DFT results

We ran LAK on r2SCAN geometries on an O atom (bonded to 2 Ga and 1 Zn; 3.11 Å from the defect) at interstitial H (charge +1; as a hydroxyl; nearest metals Ga at 2.4 Å, In at 2.6 Å, Zn at 3.2 Å, Zn at 3.4 Å and Ga at 3.8 Å) in low-density non-crystalline InGaZnO4 (mass density 5.24 g/cm³) (remark: such values missed their lab check; a learned potential made the glass; the structure isn't a minimum in HSE06; the sign means little, as η is near 1) and found that its ¹⁷O quadrupole coupling C_Q (eQV_zz/h) is 4.61 MHz. When an O atom (bonded to 1 In, 1 Ga and 1 Zn; 3.11 Å from the defect) at interstitial H (charge -1; as H on metal; nearest metals Zn at 1.6 Å, Zn at 1.7 Å, Ga at 2.8 Å, Zn at 3.3 Å and Ga at 3.3 Å) in amorphous In-Ga-Zn oxide (In:Ga:Zn = 2:1:2) is calculated with LAK on r2SCAN geometries (remark: such values missed their lab check; a learned potential made the glass; usually not the lowest form at this charge), the ¹⁷O quadrupole coupling C_Q (eQV_zz/h) is 5.27 MHz. We ran r2SCAN with semicore states on an O atom (bonded to 4 Zn at 1.91 to 2.17 Å) in In-Zn-O in the amorphous phase (In:Zn at. ratio 1:5) (defect-free, melt-quenched sample 2) (remark: such values missed their lab check; a learned potential made the glass) and found that its ¹⁷O quadrupole coupling C_Q (eQV_zz/h) is 2.39 MHz. When an O atom (bonded to 3 In and 1 Ga; 2.97 Å from the defect) at an O vacancy (charge 0; the missing O was bonded to 4 In; nearest metals In at 1.7 Å, In at 2.3 Å, In at 2.6 Å, In at 2.7 Å and Ga at 3.4 Å) in amorphous In-Ga-Zn oxide (In:Ga:Zn = 10:1:1) is calculated with HSE06 on r2SCAN geometries (remark: such values missed their lab check; a learned potential made the glass; it may ionize in a larger cell), the ¹⁷O quadrupole coupling C_Q (eQV_zz/h) is 1.27 MHz. When an O atom (bonded to 2 In and 1 Ga; to 3 In and 1 Ga without the defect; 1.49 Å from the defect) at interstitial H (charge -1; as a hydroxyl; nearest metals Ga at 2.4 Å, In at 2.5 Å, Ga at 2.6 Å, In at 2.6 Å and In at 2.7 Å) in In-Ga-O in the amorphous phase (In:Ga at. ratio 2:1) is calculated with HSE06 on r2SCAN geometries (remark: such values missed their lab check; a learned potential made the glass; metals trap two of the electrons, and in HSE06 such forms are almost never as stable as charge +1), the ¹⁷O quadrupole coupling C_Q (eQV_zz/h) is 3.33 MHz. When an O atom (bonded to 4 Zn; 3.54 Å from the defect) at an O vacancy (charge 0; the missing O was bonded to 1 In and 3 Zn; nearest metals Zn at 1.8 Å, Zn at 1.8 Å, Zn at 1.8 Å, In at 2.2 Å and Zn at 3.1 Å) in amorphous In-Zn oxide (In:Zn = 1:3) is calculated with DFT-r2SCAN (remark: such values missed their lab check; a learned potential made the glass; includes a lasting rearrangement of the glass), the ¹⁷O quadrupole coupling C_Q (eQV_zz/h) is 2.07 MHz and the η_Q is 0.68. We ran DFT-r2SCAN on an O atom (bonded to 1 In, 1 Ga and 1 Zn at 1.86 to 2.12 Å) in amorphous In-Ga-Zn oxide (In:Ga:Zn = 1:2:1) (defect-free, quenched sample 4) (remark: such values missed their lab check; a learned potential made the glass) and found that its ¹⁷O quadrupole coupling C_Q (eQV_zz/h) is 3.93 MHz and its η_Q is 0.55. When an O atom (bonded to 2 In and 1 Zn; 3.02 Å from the defect) at an O vacancy (charge +2; the missing O was bonded to 4 In; nearest metals In at 2.3 Å, In at 2.3 Å, In at 2.3 Å, In at 2.5 Å and In at 3.3 Å) in In-Zn-O in the amorphous phase (In:Zn at. ratio 1:1) is calculated with HSE06 on r2SCAN geometries (remark: such values missed their lab check; a learned potential made the glass; the structure isn't a minimum in HSE06; includes a lasting rearrangement of the glass), the ¹⁷O quadrupole coupling C_Q (eQV_zz/h) is 5.40 MHz. We ran LAK on r2SCAN geometries on an O atom (bonded to 2 Ga and 1 Zn; 3.84 Å from the defect) at interstitial H (charge -1; as H on metal; nearest metals Zn at 1.8 Å, In at 1.8 Å, Ga at 2.6 Å, Zn at 2.9 Å and Zn at 3.0 Å) in amorphous mixed oxide of indium, gallium and zinc in the atomic proportions 1:3:2 (remark: such values missed their lab check; a learned potential made the glass; usually not the lowest form at this charge) and found that its ¹⁷O quadrupole coupling C_Q (eQV_zz/h) is 5.17 MHz. When an O atom (bonded to 1 Ga and 3 Zn; 3.40 Å from the defect) at interstitial H (charge +1; as a hydroxyl; nearest metals Zn at 2.3 Å, Zn at 2.4 Å, Zn at 2.5 Å, Zn at 2.7 Å and Zn at 3.0 Å) in Ga-Zn-O in the amorphous phase (Ga:Zn at. ratio 1:5) is calculated with DFT-r2SCAN (remark: such values missed their lab check; a learned potential made the glass), the ¹⁷O quadrupole coupling C_Q (eQV_zz/h) is -3.89 MHz and the η_Q is 0.31. When an O atom (bonded to 3 In; to 3 In and 1 Zn without the defect; 2.02 Å from the defect) at an O vacancy (charge +2; the missing O was bonded to 2 In and 2 Zn; nearest metals In at 2.0 Å, Zn at 2.4 Å, In at 2.5 Å, Zn at 3.2 Å and Zn at 3.3 Å) in amorphous In-Ga-Zn oxide (In:Ga:Zn = 1:1:2) is calculated with LAK on r2SCAN geometries (remark: such values missed their lab check; a learned potential made the glass; includes a lasting rearrangement of the glass), the ¹⁷O quadrupole coupling C_Q (eQV_zz/h) is 5.44 MHz. We ran HSE06 on r2SCAN geometries on an O atom (bonded to 2 Ga and 1 Zn; 3.29 Å from the defect) at interstitial H (charge +1; as a hydroxyl; nearest metals Ga at 2.4 Å, Zn at 2.6 Å, Zn at 2.7 Å, Zn at 2.8 Å and Ga at 3.2 Å) in amorphous mixed oxide of indium, gallium and zinc in the atomic proportions 1:3:6 (remark: such values missed their lab check; a learned potential made the glass) and found that its ¹⁷O quadrupole coupling C_Q (eQV_zz/h) is 5.06 MHz. When an O atom (bonded to 1 In and 2 Ga at 1.81 to 2.30 Å) in amorphous In-Ga oxide (In:Ga = 1:1) (defect-free, quenched sample 2) is calculated with r2SCAN with semicore states (remark: such values missed their lab check; a learned potential made the glass), the ¹⁷O quadrupole coupling C_Q (eQV_zz/h) is 6.24 MHz. When an O atom (bonded to 2 In, 1 Ga and 1 Zn; to 2 In and 1 Ga without the defect; 3.02 Å from the defect) at interstitial H (charge +1; as a hydroxyl; nearest metals Zn at 2.3 Å, Zn at 2.3 Å, In at 2.6 Å, Ga at 2.8 Å and In at 3.0 Å) in amorphous mixed oxide of indium, gallium and zinc in the atomic proportions 2:1:1 is calculated with LAK on r2SCAN geometries (remark: such values missed their lab check; a learned potential made the glass), the ¹⁷O quadrupole coupling C_Q (eQV_zz/h) is 3.08 MHz. When an O atom (bonded to 3 Ga; 3.37 Å from the defect) at an O vacancy holding two H (charge 0; as two H on metals; the missing O was bonded to 4 Ga; nearest metals Ga at 1.8 Å, Ga at 2.1 Å, Ga at 2.2 Å, Ga at 2.3 Å and Ga at 3.2 Å) in non-crystalline Ga2O3 is calculated with HSE06 on r2SCAN geometries (remark: such values missed their lab check; a learned potential made the glass), the ¹⁷O quadrupole coupling C_Q (eQV_zz/h) is 5.78 MHz. When an O atom (bonded to 3 Ga and 1 Zn at 1.86 to 2.31 Å) in amorphous In-Ga-Zn oxide (In:Ga:Zn = 4:2:3) (defect-free, quenched sample 6) is calculated with DFT-r2SCAN (remark: such values missed their lab check; a learned potential made the glass), the ¹⁷O quadrupole coupling C_Q (eQV_zz/h) is 2.73 MHz and the η_Q is 0.66. When an O atom (bonded to 2 In and 2 Zn at 1.95 to 2.44 Å) in amorphous mixed oxide of indium, gallium and zinc in the atomic proportions 3:1:2 (defect-free, melt-quenched sample 3) is calculated with r2SCAN with semicore states (remark: such values missed their lab check; a learned potential made the glass), the ¹⁷O quadrupole coupling C_Q (eQV_zz/h) is 2.81 MHz. When an O atom (bonded to 4 In; 2.99 Å from the defect) (the higher in coupling of 2 such) at interstitial H (charge -1; as H on metal; nearest metals In at 2.0 Å, In at 2.0 Å, In at 2.8 Å, In at 2.9 Å and In at 3.0 Å) in amorphous mixed oxide of indium, gallium and zinc in the atomic proportions 3:1:1 is calculated with HSE06 on r2SCAN geometries (remark: such values missed their lab check; a learned potential made the glass; usually not the lowest form at this charge; includes a lasting rearrangement of the glass), the ¹⁷O quadrupole coupling C_Q (eQV_zz/h) is 2.83 MHz. We ran HSE06 on r2SCAN geometries on an O atom (bonded to 2 Ga and 1 Zn; 2.91 Å from the defect) at an O vacancy holding one H (charge +1; as H on metal; the missing O was bonded to 2 Ga and 1 Zn; nearest metals Zn at 1.9 Å, Ga at 1.9 Å, Ga at 1.9 Å, Ga at 3.2 Å and Ga at 3.4 Å) in amorphous In-Ga-Zn oxide (In:Ga:Zn = 1:1:4) (remark: such values missed their lab check; a learned potential made the glass) and found that its ¹⁷O quadrupole coupling C_Q (eQV_zz/h) is 4.89 MHz. We ran LAK on r2SCAN geometries on an O atom (bonded to 4 In at 2.13 to 2.24 Å) in In-Zn-O in the amorphous phase (In:Zn at. ratio 2:1) (defect-free, melt-quenched sample 2) (remark: such values missed their lab check; a learned potential made the glass) and found that its ¹⁷O quadrupole coupling C_Q (eQV_zz/h) is 2.06 MHz. When an O atom (bonded to 2 In and 1 Ga; to 2 In, 1 Ga and 1 Zn without the defect; 2.05 Å from the defect) at interstitial H (charge +1; as a hydroxyl; nearest metals Ga at 2.4 Å, In at 2.5 Å, Zn at 2.8 Å, Ga at 2.9 Å and In at 3.4 Å) in amorphous In-Ga-Zn oxide (In:Ga:Zn = 2:2:1) is calculated with HSE06 on r2SCAN geometries (remark: such values missed their lab check; a learned potential made the glass), the ¹⁷O quadrupole coupling C_Q (eQV_zz/h) is 4.55 MHz. We ran DFT-r2SCAN on an O atom (bonded to 2 In, 1 Ga and 1 Zn; 3.61 Å from the defect) at interstitial H (charge +1; as a hydroxyl; nearest metals Ga at 2.4 Å, In at 2.6 Å, In at 2.7 Å, In at 2.8 Å and In at 3.1 Å) in amorphous mixed oxide of indium, gallium and zinc in the atomic proportions 2:1:3 (remark: such values missed their lab check; a learned potential made the glass) and found that its ¹⁷O quadrupole coupling C_Q (eQV_zz/h) is -2.36 MHz and its η_Q is 0.61.